According to HISS, Cu2O (space group Pn-3m) has a calculated bandgap of 2.8 eV. Experimentally, it has a band gap of 2.0 eV (cuprite).
According to DD-RSH-CAM+SOC, SrNiTeO6 (space group P312) (under biaxial strain of +1.2% in the (0001) plane) has a calculated bandgap of 4.6 eV.